Calculated properties

When pivalic acid adsorbed on clean Ru(0001) (1.01 nm² supercell) is calculated with rev-vdW-DF2//r2SCAN+rVV10 (remark: this method missed its lab check on desorption), the molecular adsorption energy (negative if bound) is -1.05 eV.
When Mo(CO)6 adsorbed on a full inhibitor layer of isopropanol (bound by iPrOH → C3H7O* + ½ H2; 4.0 per nm²) on clean W(110) (1.48 nm² supercell) is calculated with rev-vdW-DF2//r2SCAN+rVV10 (remark: not checked against measurements; it binds more strongly between the inhibitors), the molecular adsorption energy (negative if bound) is -0.33 eV.
We ran rev-vdW-DF2//r2SCAN+rVV10 on (cyclopentadienyl)tris(dimethylamido)hafnium adsorbed on a full inhibitor layer of acetic acid (bound by AcOH + OH* → C2H3O2* + H2O; 3.4 per nm²), less one molecule per cell, on amorphous SiO2 with 4.1 OH per nm² (1.45 nm² cell) (remark: not checked against measurements; one patch of a glass that a learned potential made; the slab has a lower form) and found that its molecular adsorption energy (negative if bound) is -0.80 eV.
We ran rev-vdW-DF2//r2SCAN+rVV10 on Ge2H6 adsorbed on a-Si3N4 with 4.3 NH2/nm² and 4.3 NH/nm² (1.16 nm² supercell) (remark: not checked against measurements; one patch of a glass that a learned potential made; the slab has a lower form) and found that its molecular adsorption energy (negative if bound) is -0.42 eV.
We ran optB88-vdW//r2SCAN+rVV10 on MoCl5 adsorbed on a full inhibitor layer of butylphosphonic acid (bound by BuPO3H2 → PC4H10O3* + ½ H2; 5.6 per nm²), less one molecule per cell, on clean TiN(100) surface (1.78 nm² supercell) (remark: not checked against measurements; the adsorbed precursor is ionized, so this holds only at about one per cell) and found that its molecular adsorption energy (negative if bound) is -1.60 eV.
When trichloro(cyclopentadienyl)hafnium adsorbed on amorphous Al2O3 with 7.2 OH/nm² (1.11 nm² supercell) is calculated with optB88-vdW//r2SCAN+rVV10 (remark: not checked against measurements; includes a surface proton's move; one patch of a glass that a learned potential made; the slab has a lower form), the molecular adsorption energy (negative if bound) is -1.84 eV.
When bis(ethylbenzene)molybdenum adsorbed on a full inhibitor layer of 3-hexyne (bound by hexyne → C6H9* + ½ H2; 3.3 per nm²) on clean Mo(110) (1.54 nm² supercell) is calculated with r2SCAN+rVV10 (remark: not checked against measurements; a structure isn't fully relaxed), the molecular adsorption energy (negative if bound) is -0.84 eV.
When tricarbonyl(trimethylenemethane)ruthenium adsorbed on a full inhibitor layer of benzenethiol (bound by PhSH → C6H5S* + ½ H2; 5.4 per nm²) on bare Cu(111) (1.48 nm² cell) is calculated with optB88-vdW//r2SCAN+rVV10 (remark: not checked against measurements), the molecular adsorption energy (negative if bound) is -0.55 eV.
When tetrakis(dimethylamido)hafnium adsorbed on a full inhibitor layer of aniline (bound by aniline + OH* → C6H6N* + H2O; 2.7 per nm²), less one molecule per cell, on amorphous MoO3 with 4.1 OH per nm² (a model of molybdenum's native oxide) (1.46 nm² cell) is calculated with HSE06-D3(BJ)//r2SCAN+rVV10 (remark: not checked against measurements; one patch of a glass that a learned potential made), the molecular adsorption energy (negative if bound) is -1.92 eV.
When bis(ethylcyclopentadienyl)ruthenium adsorbed on a full inhibitor layer of bis(dimethylamino)dimethylsilane (bound by SiMe2(NMe2)2 + H* → SiC4H12N* + C2H7N; 3.1 per nm²), less one molecule per cell, on amorphous Ta2O5 with 4.7 OH/nm² (1.27 nm² supercell) is calculated with HSE06-D3(BJ)//r2SCAN+rVV10 (remark: not checked against measurements; one patch of a glass that a learned potential made; the slab has a lower form), the molecular adsorption energy (negative if bound) is -0.81 eV.
We ran HSE06-D3(BJ)//r2SCAN+rVV10 on tetrakis(tert-butoxo)hafnium adsorbed on amorphous TiO2 with 4.1 OH per nm² (1.46 nm² cell) (remark: not checked against measurements; crowded by its periodic images; one patch of a glass that a learned potential made) and found that its molecular adsorption energy (negative if bound) is -2.66 eV.
We ran ωB97M-V//r2SCAN+rVV10 on tetrakis(dimethylamido)hafnium adsorbed on a full inhibitor layer of trimethoxy(propyl)silane (bound by Si(nPr)(OMe)3 + H* → SiC5H13O2* + CH4O; 2.3 per nm²) on hydroxylated m-ZrO2(-111), bridging OH coverage 4.5 nm⁻² (1.33 nm² supercell) (remark: not checked against measurements; includes a rearrangement of the surface) and found that its molecular adsorption energy (negative if bound) is -0.74 eV.
We ran r2SCAN+rVV10 on MoO2Cl2 adsorbed on a full inhibitor layer of (dimethylamino)trimethylsilane (bound by SiMe3(NMe2) + H* → SiC3H9* + C2H7N; 2.5 per nm²) on amorphous HfO2 with 6.7 OH/nm² (1.19 nm² supercell) (remark: not checked against measurements; one patch of a glass that a learned potential made) and found that its molecular adsorption energy (negative if bound) is -1.19 eV.